Simulation summary

We ran r2SCAN on ZnO (P63mc) with Sr on 1.39% of the Zn sites (5.9×10²⁰ cm⁻³) (periodic array of neutral dopants, at the undoped r2SCAN lattice, site symmetry 3m) (remark: not checked against measurements) and found that its mean bond distance between the strontium atom and its first neighbours is 2.324 Å, its shortest distance from Sr to an atom in its first coordination shell is 2.315 Å, its longest first-neighbour distance around the strontium atom is 2.350 Å, its Sr offset from the regular lattice position is 0.04 Å and its mean nearest-neighbour distance at the substitution site in the pristine host is 1.973 Å.